* alpha-cristobalite SiO<sub>2</sub> (101) surface, single silanol coverage 4.9 /nm², reaction O-Zr(C5H5)(NMe2)2* + H2O → O-Zr(C5H5)(NMe2)(OH)* + HNMe2 (co-reactant's ligand exchange; following O-H* + ZrCp(NMe2)3 → O-Zr(C5H5)(NMe2)2* + HNMe2; the grafted Zr is bonded to one O of the surface), 1.63 nm² supercell: r2SCAN+rVV10 TS distance between the Zr and O atoms that become bonded 2.30 angstrom, TS distance between the H and O atoms that become bonded 1.58 angstrom, TS distance between the H and N atoms that become bonded 1.48 angstrom, TS bond length of the shorter of the two O–H bonds that are cleaved 1.00 angstrom, transition-state interatomic distance of the O–H bond broken in the reaction, larger of two values 1.08 angstrom, d(Zr–N) at the TS (bond cleaved) 2.19 angstrom
* β-Si3N4(0001) with 6.0 NH2 and 6.0 NH per nm², etch step (*N)2(*NH)ZrF + H2O(g) → (*N)2ZrF(OH)···*NH2 (H2O adding across the Zr-N back bond (to *NH); Zr in place of the reacting Si atom; the site also has a dative bond to *NH), 1.50 nm² cell: r2SCAN+rVV10 Zr-O distance at the transition state (a bond that the reaction forms) 2.26 Å, N-H distance at the transition state (a bond that the reaction forms) 1.44 Å, scissile O–H bond length in the transition structure 1.10 angstrom, lower bound for the imaginary wavenumber at the transition state 451 1/cm